## otherwise H-passivated Si(001) 2×1 strained −1.5% in plane, reaction Cl* + H* → HCl(g) (recombinative desorption) with one atom from each of two neighbouring top atoms that aren't dimerised (SiH-Cl and SiH-H), 2.29 nm² slab cell
transition-state theory on RPBE//r2SCAN+rVV10 results
remark: r2SCAN+rVV10 missed its lab check on barriers; a lower path may exist
base-10 logarithm of the barrier-crossing rate constant in s⁻¹ at 400 °C: -1.2
base-10 logarithm of the barrier-crossing rate constant in s⁻¹ at 600 °C: 2.0
base-10 logarithm of the barrier-crossing rate constant in s⁻¹ at 800 °C: 4.1
base-10 logarithm of the barrier-crossing rate constant in s⁻¹ at 1000 °C: 5.5

## otherwise clean Si$_{0.5}$Ge$_{0.5}$(001)-(2×1) coherently strained to Si (−2.0% strain), reaction SiH2Cl* → SiHCl* + H* (decomposition of an adsorbed fragment; the group's H moves to a surface Si atom that is two bonds from its site, and its Si atom bonds to a surface Ge atom that is two bonds from its site) at the two atoms of one dimer (Si-SiH2Cl and Si-Cl), 2.36 nm² slab cell
transition-state theory on r2SCAN+rVV10 results
remark: this method missed its lab check on barriers; a state with two lone dangling bonds may have a lower, spin-polarized form; one random arrangement of the alloy; the saddle may be that of another motion
base-10 logarithm of the barrier-crossing rate constant in s⁻¹ at 400 °C: 7.0
base-10 logarithm of the barrier-crossing rate constant in s⁻¹ at 600 °C: 8.2
base-10 logarithm of the barrier-crossing rate constant in s⁻¹ at 800 °C: 9.0
base-10 logarithm of the barrier-crossing rate constant in s⁻¹ at 1000 °C: 9.6